First-principles data

[hybrid DFT (HSE06)] GaAl3BAs5 [R3m, rhombohedral], -2.25% biaxial strain in the (0001) plane: wavenumber of the lowest-lying optical phonon at the Brillouin zone centre (negative if imaginary) = 51.08 1/cm
[HSE03+SOC] AgCu7 [Fm-3m, cubic]: theoretical band gap Eg = 0.00 eV
[DFT-PBEsol] Mg6HgO7 [I4/mmm]: N(E) within ~0.4 eV of EF = 0.029 states/eV per atom, polycrystalline shear modulus in the Voigt-Reuss-Hill approximation = 75.64 GPa, Hill Young's modulus EH = 192.9 GPa, C11 = 296.4 GPa, C12 = 84.64 GPa, C13 = 90.25 GPa
[DFT (r2SCAN)] NaSiH [P21/m]: avg. 1NN shell distance (Si site) = 1.546 Å